Ta(110) at a terrace loading of 0.8 Cl/nm², etch step *TaOCl + *Cl → TaOCl2(g) (the Ta is an adatom, and takes Cl from the terrace), surface unit cell of 1.23 nm² by transition-state theory on rev-vdW-DF2//r2SCAN+rVV10 (remark: not checked against measurements; a higher saddle may lie on the way; the products lie above the transition state) => log10(k/s⁻¹) for barrier crossing at 25 °C -0.6, log10(k/s⁻¹) for barrier crossing at 250 °C 5.1, log10(k/s⁻¹) for barrier crossing at 600 °C 8.1
α-gallium nitride, vacancy on the Ga sublattice adjacent to a F interstitial, total magnetic moment 2 μB for q = 0 and 1 μB for q = -1 by HISS (remark: the same atoms are lower as another defect; the spin is unsure; such values missed their lab check) => vertical photoluminescence energy for electron capture at charge 0 1.27 eV, vertical excitation energy from the defect level to the CBM, initial charge state -1 2.75 eV, E_em^vert (h⁺ capture, initial q = -1) 1.30 eV, Franck-Condon photoionization energy for hole release from charge 0 2.79 eV
centrosymmetric orthorhombic (Pbcn) HfO2 with Y dopants on 6.25% and W dopants on 3.12% of the metal sites, zero stress, one Hf29Y2WO64 special quasirandom structure (SQS) by HSE06 on r2SCAN+rVV10 geometries (remark: not checked against measurements) => computed energy band gap (counting any defect levels) 4.5 eV
polar orthorhombic hafnium oxide in Pca2_1, Al replacing Hf adjacent to a H interstitial, charge -1, spin 1/2, about C1 symmetry, nucleus: O with 1 H at 0.98 Å, 1 Al at 1.95 Å and 2 Hf at 2.37 to 2.40 Å, 2.37 Å from the atom with the most spin by r2SCAN on HSE06 geometries (remark: this charge is never the stable one; the electron may be partly the host's own) => ¹⁷O NQCC -4.95 MHz, site spin magnetisation (Voronoi-cell integration) 0.053 electrons